Simulation summary

FeRuCo₈Cu₆ (Fmmm); PBEsol+DMFT; largest paramagnetic-state d-shell local moment at long times 2.397 μB; instantaneous d-shell moment (maximum over sites) 2.666 μB
Ba4PdAu (C2/c), (001) surface, 9.5 Å film; HISS; calculated VBM–CBM gap 0.00 eV
Ti3In3Al2 (P-62m); PBEsol; frequency of the lowest Γ-point optical mode (negative values denote imaginary frequencies) 77.10 1/cm
LuCuZnAs2 (P3m1), (11-20) surface, 4.0 Å film; r2SCAN; E_vac − E_VBM 4.69 eV